Calculated properties

| Formula | Space group | Method | Volume [Å³ per atom] |
|---|---|---|---|
| BaH<sub>2</sub>GeO<sub>4</sub> | I-42d | MACE-MPA-0 (machine-learned potential) | 13.2 |